Calculated properties

formula, symmetry, method, result, measured
InGa2AlO6, "C2/c, #15", r2SCAN, theoretical density 5.69 g/cm3; decomposition energy (negative if stable) 38 meV atom⁻¹; energy of cohesion 5.17 eV per atom, -
TbNiGa, "Pnma, #62", r2SCAN, theoretical density 8.95 g/cm3; decomposition energy (negative if stable) -31 meV atom⁻¹; DOS(E_F) 0.59 per eV per atom, -
Zr2Te3, "R-3, #148", r2SCAN, theoretical density 6.50 g/cm3; decomposition energy (negative if stable) 8 meV atom⁻¹; energy of cohesion 4.71 eV per atom; DOS(E_F) 0.45 per eV per atom, -
CaV2(AsO4)2F2, C2, r2SCAN+U, theoretical density 3.89 g/cm3; decomposition energy (negative if stable) 23 meV atom⁻¹, -
PbHoCuSe3, Pnma, r2SCAN+rVV10, theoretical density 7.89 g/cm3; decomposition energy (negative if stable) -19 meV atom⁻¹, PbHoCuSe3 (orthorhombic): density = 7.806 g/cm³ (X-ray)
Ag2CdGeSe3S, Cm, r2SCAN+rVV10, theoretical density 5.55 g/cm3; decomposition energy (negative if stable) 22 meV atom⁻¹; energy of cohesion 3.22 eV per atom, -
Ce4C2Cl5, Immm, r2SCAN, theoretical density 4.79 g/cm3; energy of cohesion 5.34 eV per atom; DOS(E_F) 0.17 per eV per atom, -
Ba5Cr5O14, "P-3m1, #164", r2SCAN+U, theoretical density 5.71 g/cm3; decomposition energy (negative if stable) -1 meV atom⁻¹, -
Ti3Cu2O, "P4_132, #213", r2SCAN+rVV10, theoretical density 6.38 g/cm3; decomposition energy (negative if stable) 38 meV atom⁻¹; energy of cohesion 5.36 eV per atom; DOS(E_F) 0.68 per eV per atom, -
NaMg2Al6VSi6O19(BO3)3(OH)3, "Cm, #8", r2SCAN, theoretical density 3.11 g/cm3; decomposition energy (negative if stable) -12 meV atom⁻¹; energy of cohesion 6.14 eV per atom, -
RbAlO2, "Fd-3m, #227", r2SCAN, theoretical density 3.71 g/cm3; decomposition energy (negative if stable) 20 meV atom⁻¹, -
Cd2O(OH)2, "P-3m1, #164", r2SCAN+D4, theoretical density 5.95 g/cm3; decomposition energy (negative if stable) 31 meV atom⁻¹, -
Bi2O2Te, "I4/mmm, #139", r2SCAN+rVV10, theoretical density 9.58 g/cm3; decomposition energy (negative if stable) -32 meV atom⁻¹; energy of cohesion 3.68 eV per atom, -
Y3GaO, "Pnma, #62", r2SCAN, theoretical density 5.56 g/cm3; energy of cohesion 5.16 eV per atom; DOS(E_F) 0.626 per eV per atom, -
Cd4Ge2O7(O3), "Imm2, #44", r2SCAN, theoretical density 4.46 g/cm3; decomposition energy (negative if stable) 168 meV atom⁻¹; energy of cohesion 3.74 eV per atom, -
half-Heusler FeTiTe, -, r2SCAN+rVV10, theoretical density 7.77 g/cm3; decomposition energy (negative if stable) 129 meV atom⁻¹; energy of cohesion 4.55 eV per atom, -
face-centered cubic Pb, -, r2SCAN, theoretical density 11.03 g/cm3; decomposition energy (negative if stable) -1 meV atom⁻¹; energy of cohesion 2.82 eV per atom; DOS(E_F) 0.49 per eV per atom, "density = 11340 kg/m³ (sheet), cohesive energy = 195.1 kJ/mol (sublimation enthalpy to atoms at 298 K)"
Sr2MgH6, "P-3m1, #164", r2SCAN+rVV10, theoretical density 3.18 g/cm3; decomposition energy (negative if stable) -1 meV atom⁻¹; energy of cohesion 2.76 eV per atom, -
YRhGa3Ge, "I4/mmm, #139", r2SCAN, theoretical density 7.43 g/cm3; decomposition energy (negative if stable) 184 meV atom⁻¹; energy of cohesion 4.19 eV per atom; DOS(E_F) 0.38 per eV per atom, -
ThCr2Si2-type SmCo2P2, -, r2SCAN, theoretical density 7.67 g/cm3; decomposition energy (negative if stable) -15 meV atom⁻¹; DOS(E_F) 0.32 per eV per atom, -
ordered Mg0.5Zn0.5Se, "P-4m2, #115", r2SCAN+rVV10, theoretical density 4.25 g/cm3; decomposition energy (negative if stable) 27 meV atom⁻¹; energy of cohesion 3.34 eV per atom, -
α-Bi2Te3, -, r2SCAN+D4, theoretical density 7.51 g/cm3; decomposition energy (negative if stable) -64 meV atom⁻¹, density = 7.73 g/cm³ (298 K)
Fe3B, "Cmcm, #63", r2SCAN, theoretical density 7.47 g/cm3; decomposition energy (negative if stable) 14 meV atom⁻¹; energy of cohesion 5.21 eV per atom; DOS(E_F) 0.37 per eV per atom, Fe3B (phase not stated): density = 7.383 g/cm³ (X-ray)
GdIr2Ga2, "P4/nmm, #129", r2SCAN, theoretical density 12.50 g/cm3; decomposition energy (negative if stable) 1 meV atom⁻¹; energy of cohesion 5.56 eV per atom; DOS(E_F) 0.42 per eV per atom, -